First-principles data

According to r2SCAN+rVV10, Cu2CdSnTe3Se (Cm) (remark: may be too low, without LO-TO splitting) has a maximum phonon frequency of 213 1/cm.

According to r2SCAN, CuMg4O5 (I4/mmm) (remark: has imaginary modes; may be too low, without LO-TO splitting) has a maximum phonon frequency of 658 1/cm.

At the r2SCAN level, rhombohedral MgS (R3m, no. 160) shows a maximum phonon frequency of 435 1/cm, a frequency of the uppermost LO branch as q → 0 of 435 1/cm, an average phonon frequency ⟨ω⟩ of 248 1/cm, a θ_D (from mean phonon frequency) of 476 K, a widest phononic band gap of 15 1/cm and a zero-point energy correction of 46.2 meV atom⁻¹. As measured, MgS (NaCl type, Fm-3m) has a zone-centre LO phonon of 430 cm⁻¹.

At the r2SCAN level, SrCa(CO3)2 (Pmc21) shows a maximum phonon frequency of 1611 1/cm, a frequency of the uppermost LO branch as q → 0 of 1611 1/cm, an average phonon frequency ⟨ω⟩ of 533 1/cm, a θ_D (from mean phonon frequency) of 1023 K, a widest phononic band gap of 326 1/cm and a zero-point energy correction of 99.2 meV atom⁻¹.

According to r2SCAN+U, trigonal ZnCo2F6 (P-31m, no. 162) has a maximum phonon frequency of 509 1/cm, a frequency of the uppermost LO branch as q → 0 of 502 1/cm, an average phonon frequency ⟨ω⟩ of 267 1/cm, a θ_D (from mean phonon frequency) of 513 K, a widest phononic band gap of 0 1/cm and a zero-point energy correction of 49.7 meV atom⁻¹.

According to r2SCAN+rVV10, tetragonal Ni2WSe4 (I-42m, no. 121) has a maximum phonon frequency of 306 1/cm, an average phonon frequency ⟨ω⟩ of 164 1/cm, a θ_D (from mean phonon frequency) of 314 K, a widest phononic band gap of 19 1/cm, a zero-point energy correction of 30.4 meV atom⁻¹ and a mass-specific isochoric heat capacity at 298 K of 0.265 J/(g K).

At the r2SCAN level, tetragonal Ag2AlBSe4 (I-4, no. 82) shows a maximum phonon frequency of 562 1/cm, a frequency of the uppermost LO branch as q → 0 of 554 1/cm, an average phonon frequency ⟨ω⟩ of 202 1/cm, a θ_D (from mean phonon frequency) of 388 K, a widest phononic band gap of 155 1/cm and a zero-point energy correction of 37.6 meV atom⁻¹.

At the r2SCAN+rVV10 level, cubic ordered Mg0.75Cd0.25Te (P-43m, no. 215) shows a maximum phonon frequency of 287 1/cm, a frequency of the uppermost LO branch as q → 0 of 287 1/cm, an average phonon frequency ⟨ω⟩ of 146 1/cm, a θ_D (from mean phonon frequency) of 279 K, a widest phononic band gap of 80 1/cm and a zero-point energy correction of 27.1 meV atom⁻¹.